Simulation summary

crystal & case & functional & remark & base-10 logarithm of the reverse rate coefficient in s⁻¹ at 250 °C \\
\hline
bare Ru(0001) & reaction Ru(EtCp)(dmpd) → C14H19Ru* + H* (by C-H scission; Ru(EtCp)(dmpd) = (2,4-dimethylpentadienyl)(ethylcyclopentadienyl)ruthenium) at a full inhibitor layer of butylphosphonic acid (bound by BuPO3H2 → PC4H10O3* + ½ H2; 5.7 per nm²), less one molecule per cell,, 1.57 nm² cell, gas at 10 Pa & transition-state theory on optB88-vdW//r²SCAN+rVV10 & not checked against measurements; a higher saddle may lie on the way; a product has no bond to the surface, and might desorb; an unconfirmed saddle; the reference layer relaxed to a lower form; with estimated vibrations & -6.7 \\
bare W(110) & reaction Zr(NMe2)4 → C8H23N4Zr* + H* (by C-H scission; Zr(NMe2)4 = tetrakis(dimethylamido)zirconium) at a full inhibitor layer of acetic acid (bound by AcOH → C2H3O2* + ½ H2; 7.4 per nm²), less one molecule per cell,, 1.48 nm² cell, gas at 10 Pa & transition-state theory on optB88-vdW//r²SCAN+rVV10 & not checked against measurements; a product has no bond to the surface, and might desorb; an unconfirmed saddle; with estimated vibrations & 4.5 \\